cubic MgO (space group Fm-3m), Au_Mg, 1 in 16 by HSE06 -> theoretical HOMO-LUMO gap 2.167 eV, total magnetic moment per cell 1 μ_B, highest spin magnetic moment among all atomic sites 0.541 μ_B
hexagonal Pt2Ni12Si7 (space group P-6), V_Pt (q = 0) (site 2 of 2), 42-atom cell by r²SCAN -> average outward displacement of the defect's nearest neighbors -0.015 Å, largest displacement of a host atom 0.040 Å